Crystal & Symmetry & Method & Result \\
\hline
Pt$_{4}$Si & No. 57 & DFT-r2SCAN & shear elastic modulus 38 GPa; modulus of elasticity 109 GPa \\
half-Heusler ErPdSb & - & r2SCAN+rVV10 & average volume per atom 22.8 Å³/atom \\
Ca2AsI & R-3m & DFT-r2SCAN & computed bandgap 1.88 eV \\
Ta5N6 & P63/mcm & DFT-r2SCAN & formation energy from the elements -1.31 eV/atom \\